When an antimony-for-silicon substitution (6-fold site) in IrPtSi₂ in P2₁/m, No. 11 (1 in 16) is calculated with r2SCAN, the ΔE_sub is 1.7 eV. We ran PET-MAD-S 1.6 (machine-learned potential) on MgAgAs-type ScAuSn(110) surface (4.5 Å film) and found that its E_surf is 1.3 J/m^2. We ran PBE0@PBE on CdHgBe₂S₄(11-20) surface in P3m1, No. 156 (3.7 Å film) and found that its calculated lowest direct bandgap is 4.134 eV. We ran PET-OMAD-S (machine-learned potential) on B2SbAs in P-4m2 and found that its Hill-averaged shear modulus GH is 83.11 GPa, its VRH-averaged elastic modulus E is 200.8 GPa, its mixing energy relative to BSb and BAs in the F-43m structure is 53.53 meV per atom, its Hill-averaged Poisson ratio is 0.208, its longitudinal sound velocity vl (polycrystalline) is 6.236 km s⁻¹ and its aggregate shear-wave velocity VS is 3.788 km s⁻¹.